BiAc$_{6}$O$_{12}$ (space group No. 148) by r²SCAN => bismuth electric field gradient (V$_{zz}$) 14.9 ×10²¹ V/m², asymmetry parameter η of the Bi EFG tensor 0.00, abs(C$_{Q}$) for Bi 152 MHz, highest-frequency Bi NQR line 25.4 MHz, actinium electric field gradient (V$_{zz}$) 23.3 ×10²¹ V/m², asymmetry parameter η of the Ac EFG tensor 0.88